Task: estimate the r²SCAN+rVV10 result for Cd4SSeTe2 [I-42m].
Answer: conduction-band effective mass parallel to the ab plane 0.11 m_0 and electron effective mass along the c axis 0.11 m_0